Computed values

HSE06 run on Rb2GdScO4 (P2/m) finished: theoretical direct band gap = 4.71 eV, theoretical fundamental gap including spin–orbit effects = 4.63 eV, theoretical density = 5.60 g/cm³, decomposition energy (negative if stable) = 40 meV/atom
r2SCAN+rVV10 run on CsAuSn15Te15 (P1) finished: theoretical direct band gap = 0.33 eV
HSE06 run on Hf3NiPt2Sn3 (Imm2) finished: theoretical direct band gap = 1.13 eV, theoretical fundamental gap including spin–orbit effects = 0.72 eV
HSE06 run on Ra2VO2N2H (Pnma) finished: theoretical direct band gap = 4.44 eV
HSE06 run on LuInF6 (R-3) finished: theoretical direct band gap = 8.17 eV
HSE06 run on Ca10Sb2Te7 (I-4m2) finished: theoretical direct band gap = 1.18 eV
r2SCANh run on Mg23SnN16 (P1) finished: theoretical direct band gap = 1.72 eV, theoretical fundamental gap including spin–orbit effects = 0.95 eV, theoretical density = 3.02 g/cm³, decomposition energy (negative if stable) = 63 meV/atom
HSE06 run on BaMg4Te4S (P213) finished: theoretical direct band gap = 3.25 eV